Q: What does r2SCAN+SOC give for a neutral missing phosphorus atom (next to 3 Al and 3 In) in rhombohedral ordered In0.75Al0.25P (R-3m, rhombohedral) (32-atom supercell, elemental reference states) (remark: doubtful: it includes the strain energy of another functional's geometry)?
A: The ΔEf is 0.10 eV.